[DFT (r2SCAN)] CuBe (Pm-3m), cleavage on the (211) plane, cut between atomic planes 1.09 Å apart, with Cu and Be outermost on both sides: surface broken bond density Db = 91.5 per nm², longitudinal elastic constant normal to the plane = 309 GPa
[DFT (r2SCAN)] TaSi2 (P6_222), cleavage along the (0001) plane, C40 phase, cleavage at an interlayer spacing of 2.19 Å, mixed Ta/Si termination on both faces: surface broken bond density Db = 30.4 per nm², longitudinal elastic constant normal to the plane = 483 GPa